{"formula": "CoMn3N4", "sg": "Cmmm", "xc": "DFT (r2SCAN)", "density ρ [g/cm3]": 6.61, "atomization energy per atom [eV/atom]": 4.58, "density of states at the Fermi level [per eV per atom]": 0.287}
{"formula": "HgTl2S4", "sg": "P2_12_12_1, No. 19", "xc": "r2SCAN+rVV10", "density ρ [g/cm3]": 6.84, "energy above the lowest-energy combination of other phases [meV per atom]": 35, "atomization energy per atom [eV/atom]": 2.77}
{"formula": "In2Se3", "sg": "P63mc", "xc": "DFT (r2SCAN)", "density ρ [g/cm3]": 5.82, "energy above the lowest-energy combination of other phases [meV per atom]": 34, "atomization energy per atom [eV/atom]": 3.13, "measured": "In2Se3 (phase not stated): density = 5.67 g/cm³ (300 K), cohesive energy = 3.05 eV per atom (heats of formation)"}
{"formula": "Mg3Ca3LiNa2Sb2PTe3", "sg": "P31m, No. 157", "xc": "DFT (r2SCAN)", "density ρ [g/cm3]": 3.59, "atomization energy per atom [eV/atom]": 3.17}
{"formula": "NbS (niobium(II) sulfide)", "sg": "P-6m2, No. 187", "xc": "DFT (r2SCAN)", "density ρ [g/cm3]": 6.64, "atomization energy per atom [eV/atom]": 5.76, "density of states at the Fermi level [per eV per atom]": 0.631}
{"formula": "CdSrSi", "sg": "F-43m, No. 216", "xc": "r2SCAN+rVV10", "density ρ [g/cm3]": 4.61, "energy above the lowest-energy combination of other phases [meV per atom]": 153, "atomization energy per atom [eV/atom]": 2.99}
{"formula": "GaI (gallium(I) iodide)", "sg": "Cmcm, No. 63", "xc": "r2SCAN+rVV10", "density ρ [g/cm3]": 4.70, "energy above the lowest-energy combination of other phases [meV per atom]": -20, "atomization energy per atom [eV/atom]": 2.64}
{"formula": "ScIr2In", "sg": "Fm-3m", "xc": "DFT (r2SCAN)", "density ρ [g/cm3]": 13.68, "energy above the lowest-energy combination of other phases [meV per atom]": -20, "atomization energy per atom [eV/atom]": 5.90, "density of states at the Fermi level [per eV per atom]": 0.11}
{"formula": "Be2B3C2N7", "sg": "P1, No. 1", "xc": "rev-vdW-DF2", "density ρ [g/cm3]": 3.38, "energy above the lowest-energy combination of other phases [meV per atom]": 82}
{"formula": "BaCsAsSe4", "sg": "Pnma, No. 62", "xc": "r2SCAN+rVV10", "density ρ [g/cm3]": 4.66, "energy above the lowest-energy combination of other phases [meV per atom]": -10, "atomization energy per atom [eV/atom]": 3.58}
{"formula": "LaLuB2O6", "sg": "P-1, No. 2", "xc": "DFT (r2SCAN)", "density ρ [g/cm3]": 6.00, "atomization energy per atom [eV/atom]": 7.07}
{"formula": "Os2YGe2", "sg": "I4/mmm, No. 139", "xc": "DFT-PBEsol", "density ρ [g/cm3]": 11.71, "energy above the lowest-energy combination of other phases [meV per atom]": 67, "density of states at the Fermi level [per eV per atom]": 0.61}